Computed values

rev-vdW-DF2 predicts that *CH2CCHC → *CHCCHC + *H over Ir(100) (remark: this method missed its lab check) has a forward activation barrier from the adsorbed reactant of 0.09 eV.
r2SCAN+rVV10//rev-vdW-DF2 gives the reaction Rh(MeCp)(chd)* → Rh(chd)* + (MeCp)* on Rh(211) precovered with 7.9 NH per nm² (1.78 nm² cell, chd: 1,3-cyclohexadiene) (remark: the same calculation in rev-vdW-DF2 missed its lab check on clean surfaces' barriers; getting through the layer probably has a higher barrier; the slab's lower magnetic state isn't used) a forward activation barrier from the adsorbed reactant of 0.52 eV and an energy of the activated complex relative to the reactant in the gas phase of -0.72 eV.